Calculated properties

According to transition-state theory on r²SCAN+rVV10, MoO2Cl2 adsorbed on a full inhibitor layer of butyltrihydroxysilane (bound by Si(nBu)(OH)3 + NH2* → SiC4H11O3* + NH3; 3.4 per nm²), less one molecule per cell, on amorphous Si3N4 with surface densities of 4.3 NH2 and 4.3 NH per nm² (1.16 nm² surface unit cell, gas-phase pressure of 10 Pa) (remark: not checked against measurements; one patch of a glass that a learned potential made; the reference layer relaxed to a lower form; the slab has a lower form; with estimated vibrations) has a log10 of the equilibrium fractional coverage by the intact molecule, ignoring reactions (400 °C) of -4.5.
At the harmonic transition-state theory on RPBE//rev-vdW-DF2 level, the elementary step cyclo[CH(O)CHCHCHCH]* + O* -> cyclo[CCH(O)CHCHCH]* + OH* on the Ru(10-15) surface shows a log10 of the forward rate constant in s⁻¹ (200 °C, per site at unit coverages) of -7.7, a log10 of the forward rate constant in s⁻¹ (300 °C, per site at unit coverages) of -4.0, a log10 of the forward rate constant in s⁻¹ (400 °C, per site at unit coverages) of -1.4 and a log10 of the backward rate constant in s⁻¹ (300 °C, per site at unit coverages) of 2.1.
At the scalar-relativistic CCSD(T) level, a pair of neutral P and Sn atoms in vacuum (collision: head-on, energy: CM frame, electronic state: lowest found) (remark: not checked against measurements) shows a distance of closest approach (at 1000 eV) of 0.561 Å and a distance of closest approach (at 3000 eV) of 0.3793 Å.
According to TASK, a stack of amorphous HfO2 on amorphous SiO2 (model 2) (interface-1) (remark: one small model of the interface; the same calculation in HSE06 missed its lab check) has a valence band offset (VBM of amorphous HfO2 less that of amorphous SiO2) of 0.97 eV and a conduction band offset (CBM of amorphous SiO2 less that of amorphous HfO2) of 2.21 eV.
According to r²SCAN-D4//ωB97X-D3(BJ), the gas-phase dissociative electron attachment e⁻ + CoCp(C2H4) → Co(C2H4) + Cp⁻ (remark: not checked against measurements; a ground state's spin is unsure) has a thermochemical threshold energy at 0 K of 2.29 eV.
At the r²SCAN+rVV10 level, ZrO2 in the tetragonal P42/nmc phase with 12.5% indium and 12.5% tantalum substitution on the cation sublattice (stress-free, Zr24In4Ta4O64 SQS supercell, one configuration) shows a volume per cation site of 33.86 Å³.
At the transition-state theory on ωB97M-V//r²SCAN+rVV10 with a CCSD(T) cluster correction level, the reaction H2(g) + Cl* → H* + HCl(g) (exchange with a surface group; the two bonds swap partners) at a surface Si atom on Cl-covered Si0.75Ge0.25(001)-2×1, strained to the lattice of Si (−1.0%) (2.36 nm² cell) (remark: not checked against measurements; one random arrangement of the alloy) shows a log10 of the rate of crossing the barrier in s⁻¹ (from the gas at 1 Torr, per free site, 400 °C) of -12.0, a log10 of the rate of crossing the barrier in s⁻¹ (from the gas at 1 Torr, per free site, 600 °C) of -8.3, a log10 of the rate of crossing the barrier in s⁻¹ (from the gas at 1 Torr, per free site, 800 °C) of -5.9 and a log10 of the rate of crossing the barrier in s⁻¹ (from the gas at 1 Torr, per free site, 1000 °C) of -4.3.
According to r2SCAN, nickel impurity atoms dissolved in MoN (molybdenum mononitride) (Pnma, no. 62) (rich limits from the elemental reference phases or the onset of spontaneous vacancy formation, neglecting secondary compound phases) (remark: this method missed its lab check; the perfect host can distort, which makes this less sure; this route is in doubt) has an equilibrium activation energy of diffusion by Mo vacancies, from its most stable site (Mo-rich) of 3.16 eV and an equilibrium activation energy of diffusion by Mo vacancies, from its most stable site (N-rich) of 2.13 eV.
At the r2SCAN level, La on Al's site in Al3Sc (Pm-3m) (remark: not checked against measurements) shows a solution energy (against bulk La and bulk Al) of 3.07 eV.
According to r2SCAN, Si (Fd-3m) doped with 1.56 at.% substitutional Tl (7.7×10²⁰ cm⁻³) (neutral dopants arranged periodically, fixed undoped r2SCAN cell, without spin-orbit interaction) (remark: not checked against measurements) has a number of free holes per dopant of 1.
At the r²SCAN + harmonic transition-state theory level, a Si dangling bond (backed by two Si and one O) near the interface of HfSiO4 on Si(001) (0.6 Å into the Si from interface 2, the lower (001) face of Si against HfSiO4, total charge +1, reaction: Si-H + H on an anion → bare Si + H2) (remark: one path at one site in one model; the reactants have a lower arrangement; only H's modes are counted; no tunnelling; the same calculation in HSE06 missed its lab check) shows a kinetic isotope effect on the forward rate, hydrogen over deuterium (at 125 °C) of 2.7 and a kinetic isotope effect on the forward rate, hydrogen over deuterium (at 400 °C) of 1.7.
According to HSE06 on r²SCAN geometries, a Ga atom (bonded to 4 O; 2.92 Å from the defect) at interstitial H (charge -1; as H on metal; nearest metals Ga at 1.6 Å, In at 2.7 Å, Ga at 2.7 Å, Ga at 2.9 Å and Zn at 2.9 Å) in amorphous InGaZnO4 with a low mass density of 5.24 g cm⁻³ (remark: such values missed their lab check; a learned potential made the glass; usually not the lowest form at this charge) has a quadrupole coupling C_Q of ⁷¹Ga of 21.0 MHz.
At the r2SCAN level, As_O in monoclinic hafnium oxide (oxygen site having 3 hafnium neighbours, mean distance 2.08 Å, excess of spin-up over spin-down worth 0 μB at charge +7 and 1 μB at charge +6) (remark: it has rearranged away from the named sites; one charge is never the lowest (negative U); an unsure charge correction; the carrier changes its orbital on the way; the host also self-traps holes; such barriers missed their lab check, and real ones can be far lower) shows a classical capture barrier from the configuration-coordinate curves (hole capture at charge +6) of 0.13 eV and a Marcus capture barrier (hole capture at charge +6) of 0.09 eV.
At the HSE06 on r²SCAN geometries level, a Ga atom (bonded to 4 O at 1.83 to 1.92 Å) in amorphous gallium zinc oxide with an atomic Ga:Zn ratio of 2:1 (melt-quench model no. 2, without defects) (remark: such values missed their lab check; a learned potential made the glass) shows a quadrupole coupling C_Q of ⁷¹Ga of 34.6 MHz.
At the CCSD(T)//ωB97X-D3(BJ) level, the gas-phase addition WOF4 + BH3 → WH(BH2O)F4 (remark: not checked against measurements; its basis overbinds saddles with such heavy atoms, so the barrier is probably too low) shows a transition-state enthalpy at 298 K (relative to the separated reactants, singlet path, step 1 of 2) of 7.3 kJ/mol.
According to B2GP-PLYP-D3(BJ)//ωB97X-D3(BJ), dissociative electron attachment to gas-phase CuI2 yielding I⁻ and CuI (remark: not checked against measurements; the double hybrid and the other functionals disagree) has a thermochemical threshold energy at 0 K of -2.21 eV.
According to transition-state theory on HSE06-D3(BJ)//r²SCAN+rVV10 with a ωB97M-V cluster correction, the etch step (*Si)2SiCl2 + Cl(g) → (*Si)SiCl3 + *Si• (Cl• breaking the Si-Si back bond; once the site has reacted with 1 Cl2) on Si(100)-(2×1), with one Cl on each dimer atom (1.18 nm² cell) (remark: r2SCAN+rVV10 missed its lab check on barriers; includes the strain of a crowded layer; semilocal DFT tends to lower or remove radicals' barriers; the path was followed in a higher electronic state; the saddle may be that of another motion; without the halogen atom's spin-orbit coupling) has a log10 of the rate of crossing the barrier in s⁻¹ (from the gas at 1 Torr, per free site, 600 °C) of 4.6.
According to HSE06-D3(BJ)//r²SCAN+rVV10, the reaction Hf* + 4 F* + 2 Hacac(g) → Hf vacancy + HfF2(acac)2(g) + 2 HF(g) at a top Hf atom (originally bonded to 6 F) on amorphous HfF4 (1.39 nm² cell) (remark: r2SCAN+rVV10 missed its lab check on which materials etch; one site of one small amorphous model) has an overall reaction energy per atom removed of 2.17 eV.
According to LAK on r²SCAN geometries, an O atom (bonded to 2 In and 2 Zn; 3.75 Å from the defect) at an O vacancy (charge 0; the missing O was bonded to 1 In and 3 Zn; nearest metals In at 1.5 Å, Zn at 1.8 Å, Zn at 1.9 Å, Zn at 2.6 Å and Zn at 3.0 Å) in a-In–Ga–Zn–O with cation ratio In:Ga:Zn = 5:1:6 (remark: such values missed their lab check; a learned potential made the glass) has a quadrupole coupling C_Q of ¹⁷O of -2.16 MHz.
According to ωB97M-V/SMD//B3LYP-D4, borosilicate glass B-O scission by HCl (aqueous, cluster model B(OH)2-OSi(OH)3) (3 extra explicit H2O, [preassociated etchant] = 1 M, associative mechanism) (remark: this method missed its lab check) has a Gibbs energy of the reactant complex relative to the separated reactants (25 °C) of 7.7 kJ/mol, a Gibbs energy of the first transition state relative to the separated reactants (B-Cl forms, 25 °C) of 73.9 kJ/mol, a Gibbs energy of the first intermediate relative to the separated reactants (adduct, 25 °C) of 63.7 kJ/mol, a Gibbs energy of the second intermediate relative to the separated reactants (adduct, 25 °C) of 79.3 kJ/mol, a Gibbs energy of the third transition state relative to the separated reactants (B-O breaks, 25 °C) of 91.3 kJ/mol and a Gibbs energy of the product complex relative to the separated reactants (25 °C) of 69.4 kJ/mol.
According to scalar-relativistic r²SCAN, an isolated pair of neutral As and Rh atoms (lowest electronic state found, positive if the Rh end is positive) has a dipole moment (0.7 Å apart) of -2.54 D, a dipole moment (0.8 Å apart) of -2.44 D, a dipole moment (0.9 Å apart) of -1.80 D, a dipole moment (1 Å apart) of -0.25 D, a dipole moment (1.1 Å apart) of -1.98 D and a dipole moment (1.2 Å apart) of -1.36 D.
At the LAK on r²SCAN geometries level, a Zn atom (bonded to 4 O; to 3 O without the defect; 2.75 Å from the defect) at an O vacancy (charge +2; the missing O was bonded to 4 Zn; nearest metals Zn at 1.9 Å, Zn at 2.4 Å, Zn at 2.7 Å, Zn at 2.8 Å and Ga at 3.1 Å) in amorphous gallium zinc oxide with an atomic Ga:Zn ratio of 1:5 (remark: such values missed their lab check; a learned potential made the glass; includes a lasting rearrangement of the glass) shows a quadrupole coupling C_Q of ⁶⁷Zn of 35.4 MHz.
According to rev-vdW-DF2//r²SCAN+rVV10, the reaction O-H* + SiCl4 → O-SiCl3* + HCl on amorphous Al2O3 with 7.2×10¹⁴ OH/cm² (1.11 nm² surface unit cell) (remark: not checked against measurements; one patch of a glass that a learned potential made; other bonds change too; the slab has a lower form) has a reaction energy (from the separated reactants to the adsorbed products) of -1.38 eV, a reaction energy (from the separated reactants to the separated products) of -0.96 eV and a desorption energy of the gaseous product of 0.42 eV.
According to PBEsol on r²SCAN geometries, copper diffusion via vacancies in NbC (niobium carbide) (Fm-3m, no. 225) (on the Nb sublattice, in a pair with one Nb vacancy) (remark: the same calculation in r2SCAN missed its lab check; the ideal crystal is unstable in this method) has an activation energy of diffusion at a fixed vacancy concentration of 4.08 eV.
At the ωB97X-D3(BJ) level, the gas-phase reaction BBr3 + HI → BBr2I + HBr shows a B-I distance (new bond in the first product) of 2.10 Å, a B-I Mayer bond order (new bond in the first product) of 1.35, a Hirshfeld charge on the B in the first product of 0.06 e, a H-Br distance (new bond in the second product) of 1.42 Å and a H-Br Mayer bond order (new bond in the second product) of 0.99.
At the rev-vdW-DF2 level, ZnP4 (zinc tetraphosphide) (P41212, no. 92) (remark: not checked against measurements) shows a harmonic free energy of formation at 200 °C (from solid Zn and black phosphorus) of -0.117 eV/atom, a harmonic free energy of formation at 300 °C (from solid Zn and black phosphorus) of -0.117 eV/atom and a harmonic free energy of formation at 400 °C (from solid Zn and black phosphorus) of -0.118 eV/atom.
At the RPBE ΔSCF on r²SCAN+rVV10 geometries level, a Cl atom (in Cl3Ge; bonded to Ge, and to Si of the surface) of reacted GeCl4 (split into Cl3Ge (on Co and Si) and Cl (on Co and Si)) on uncovered (111) face of CoSi2 with a terminal silicon–cobalt–silicon trilayer (at a coverage of 0.91/nm²) (remark: its lab check passed, but had no case like this; other products may be lower) shows a core-level Cl 2p3/2 binding energy (from the Fermi level, calibrated to one measured line) of 198.53 eV.
According to PBEsol on HSE06 geometries, the V_Si–O_i pair in 4H-silicon carbide (4H polytype, charge -1, spin 1/2, on the hexagonal site of Si, about Cs symmetry, nucleus: Si with 4 C at 1.84 to 1.90 Å, 1.84 Å from the atom with the most spin) (remark: the isotropic part lacks core polarization) has an isotropic ²⁹Si hyperfine coupling a of 19.4 MHz and an axial ²⁹Si hyperfine coupling b (A∥ = a + 2b) of 0.22 MHz.
At the PBEsol level, a coherent rutile TiO2/SiO2 multilayer with periodic (001) stacking (3 and 1 cation planes in turn, stress-free, space group Amm2) (remark: not checked against measurements) shows a theoretical band gap of 1.7 eV.
According to r2SCAN, Ti substituting for Al at the Σ5 (310)[001] symmetric tilt grain boundary in CsCl-type IrAl (one solute atom per 0.85 nm²) (remark: not checked against measurements) has a Rice-Wang change in the work of separation per solute atom (negative if embrittling) (solute at its most stable site on either fracture surface) of -0.08 eV, a change in the work of separation per area (solute at its most stable site on either fracture surface) of -0.02 J/m² and a free-surface segregation energy from a substitutional site in bulk IrAl (negative if bound) (solute at its most stable site on either fracture surface) of -0.68 eV.
At the harmonic transition-state theory on rev-vdW-DF2 level, the elementary step Rh(CH2CHCH2)(CO)2* + O* → Rh(CH2CHCH2)(CO)* + CO2* on Rh(111) (remark: this method missed its lab check on barriers; the path may rise further; only an estimate, as no saddle converged) shows a log10 of the forward rate constant in s⁻¹ (200 °C, per site at unit coverages) of -4.8, a log10 of the forward rate constant in s⁻¹ (300 °C, per site at unit coverages) of -1.7, a log10 of the forward rate constant in s⁻¹ (400 °C, per site at unit coverages) of 0.5 and a log10 of the backward rate constant in s⁻¹ (300 °C, per site at unit coverages) of 3.3.
At the PBEsol on HSE06 geometries level, the V_As–V_Ga pair in cubic gallium arsenide (charge +1, spin 1/2, about Cs symmetry, nucleus: As with 4 Ga at 2.45 to 2.47 Å, 4.06 Å from the atom with the most spin) (remark: sensitive to the k-mesh) shows a net spin on the atom (in its Voronoi cell) of 0.040 electrons.